Computed values

Task: estimate the HSE06-D3(BJ)//r2SCAN+rVV10 result for the ligand transfer F* + SiCl4 → Cl* + SiFCl3, which hands Cl to a top Hf atom (originally bonded to 6 F; already with 1 Cl in place of as many F) on HfF4(100) (1.52 nm² cell) (remark: r2SCAN+rVV10 missed its lab check on barriers).
Answer: activation barrier relative to the adsorbed state 0.90 eV, relative energy of the transition state, with the separated reactants as zero 0.32 eV, Ea,rev (from the adsorbed products) 0.78 eV and effective barrier including desorption, defined as the largest rise from any state to a later state 0.90 eV